Simulation summary

At the PBEsol+D3(BJ) level, Au_Zn (site 5 of 5) in CdZn5Se4Te2 (No. 8) (1 out of 15) (remark: doubtful: it includes the strain energy of another functional's geometry) shows a substitution energy E_sub of 2.10 eV. At the DFT (r2SCAN) level, Mg2AgInSe4 (No. 8) shows a length of lattice vector a of 15.52 Å, a unit-cell parameter b of 4.257 Å and a c-axis lattice parameter of 7.388 Å. According to DFT-LDA, In_Zn in AgZnGa (No. 107) (1 out of 9) (remark: doubtful: it includes the strain energy of another functional's geometry) has a substitution energy E_sub of 0.53 eV. At the DFT (PBEsol) level, the (11-20) surface of NbRuGe (P-6m2) (8.5 Å film) shows an E_surf of 2.53 J/m².